First-principles data

Hf2VTiO8 (P-4m2)
functional: DFT (PBEsol)
maximum site-projected spin moment: 1.033 μ_B

high tridymite (SiO2), at p = 4 GPa
functional: r2SCAN meta-GGA
remark: doubtful
directionally averaged hole effective mass (harmonic mean): 1.448 m_e